crystal & case & theory & remark & I$_{IR}$ per cell (E ⊥ surface) [km/mol] \\
\hline
OH-terminated amorphous SiO$_2$ (4.1 OH nm⁻²) & band of the torsion of OH bonded to Si (one mode per cell) at the reacting site after the step O-H* + O-MoOCl3* → (O)2MoOCl2* + HCl (earlier: MoOCl4 binds at O-H and loses Cl as HCl), simulation cell of 1.5 nm² & rev-vdW-DF2 & not checked against measurements; one small patch, and a learned potential made the glass; the product may have lower forms; less sure, as it couples to atoms that were held & 15 \\